crystal & symmetry & case & method & result \\
\hline
WRh$_3$ & P6$_3$/mmc & As substitutional on Rh, site fraction 1/18 & SCAN & electronic density of states near the Fermi level (within about 0.4 eV) 0.732 states/eV per atom \\
Hf6FeTe2 & P31m & P substituting for Te, 1 in 6 & vdW-DF3-opt2 & electronic density of states near the Fermi level (within about 0.4 eV) 0.713 states/eV per atom \\
Ti$_4$C$_3$Bi & P6$_3$/mmc & Hf substitutional on Ti (6-fold site), doped with 3.12% hafnium & HSE06 hybrid DFT & electronic density of states near the Fermi level (within about 0.4 eV) 0.378 states/eV per atom \\
Ca3Zn & Cmcm & - & HSE06 hybrid DFT & electronic density of states near the Fermi level (within about 0.4 eV) 0.821 states/eV per atom \\
MnAu$_5$Zn$_2$ & Pbam & neutral antisite Mn on the Zn sublattice, supercell size: 32 atoms & HSE03 & electronic density of states near the Fermi level (within about 0.4 eV) 0.272 states/eV per atom; electron spin polarization in an energy window around E$_F$ -11.59 %; total spin moment per cell 22.62 μB; max. atomic spin moment m$_s$ 4.504 μB \\
Ba$_3$Zr$_2$TaO$_9$ & P$\bar{3}$m1 & F substitutional on O (next to 2 Zr), site fraction 1/18 & HSE06 hybrid DFT & electronic density of states near the Fermi level (within about 0.4 eV) 0.201 states/eV per atom \\
Ti$_2$PtSi$_2$ & P4/mbm & neutral antisite Ti on the Pt sublattice, supercell size: 30 atoms & r2SCAN+SOC & electronic density of states near the Fermi level (within about 0.4 eV) 0.585 states/eV per atom \\
NbMoSn4 & I4/mcm & - & LDA+SOC & electronic density of states near the Fermi level (within about 0.4 eV) 0.610 states/eV per atom \\
Zr$_2$PdNiCu$_2$Ga$_2$ & P$\bar{4}$m2 & neutral antisite Ni on the Ga sublattice, supercell size: 32 atoms & r2SCAN+rVV10 & electronic density of states near the Fermi level (within about 0.4 eV) 0.453 states/eV per atom \\
La3TiSb5 & P63/mcm & - & r2SCAN+rVV10 & electronic density of states near the Fermi level (within about 0.4 eV) 0.312 states/eV per atom \\
ZrAu6Ag & C2/m & neutral Au vacancy (next to 2 Ag, 8 Au and 2 Zr), 32-atom cell & r2SCAN+SOC & electronic density of states near the Fermi level (within about 0.4 eV) 0.400 states/eV per atom \\
VMoRu & P4/nmm & Cr substitutional on vanadium, site fraction 1/8 & GGA-PBEsol & electronic density of states near the Fermi level (within about 0.4 eV) 0.829 states/eV per atom \\
ordered BaGa$_{1.5}$Al$_{0.5}$ & Fmmm & neutral vacant Ba site (next to 2 Al and 10 Ga), supercell size: 24 atoms & r2SCAN meta-GGA & electronic density of states near the Fermi level (within about 0.4 eV) 0.614 states/eV per atom \\
La$_3$Ga & P6$_3$/mmc & Si substitutional on Ga, site fraction 1/6 & HSE06 hybrid DFT & electronic density of states near the Fermi level (within about 0.4 eV) 0.804 states/eV per atom \\
Sr2YS3 & P-3m1 & neutral Y vacancy, 24-atom cell & HSE06 hybrid DFT & electronic density of states near the Fermi level (within about 0.4 eV) 0.164 states/eV per atom \\
Ti$_2$Nb$_3$CN$_4$ & P$\bar{6}$m2 & neutral vacant Nb site (site 2 of 2), supercell size: 40 atoms & v2-sregTM & electronic density of states near the Fermi level (within about 0.4 eV) 0.456 states/eV per atom \\
Y$_5$PdAl$_4$ & P4/mmm & neutral C interstitial, supercell size: 40 atoms & GGA-PBEsol & electronic density of states near the Fermi level (within about 0.4 eV) 0.481 states/eV per atom \\
SnPt$_7$Al$_4$ & Cm & intermediate pair configuration & r2SCAN+SOC & electronic density of states near the Fermi level (within about 0.4 eV) 0.311 states/eV per atom \\
Y$_2$PTe & R3m & S substitutional on P, doped with 25% sulfur & HSE06 hybrid DFT & electronic density of states near the Fermi level (within about 0.4 eV) 0.361 states/eV per atom \\
ordered Sr$_{0.25}$Ca$_{0.75}$Au & P4/mmm & neutral H interstitial, supercell size: 32 atoms & vdW-DF2 & electronic density of states near the Fermi level (within about 0.4 eV) 0.591 states/eV per atom \\
PtPdAgAl & P4mm & neutral Pd-on-Ag antisite, 32-atom cell & r2SCAN meta-GGA & electronic density of states near the Fermi level (within about 0.4 eV) 0.274 states/eV per atom \\
Y2Ni4Ge3Si & P-4m2 & neutral Ni vacancy (site 1 of 3), 30-atom cell & GGA-PBEsol & electronic density of states near the Fermi level (within about 0.4 eV) 0.522 states/eV per atom \\
La$_2$Ir$_3$CuAl$_4$ & C222 & neutral Al self-interstitial, supercell size: 30 atoms & HISS & electronic density of states near the Fermi level (within about 0.4 eV) 0.460 states/eV per atom \\
Ti$_4$N & Cmmm & - & r2SCAN meta-GGA & electronic density of states near the Fermi level (within about 0.4 eV) 0.749 states/eV per atom \\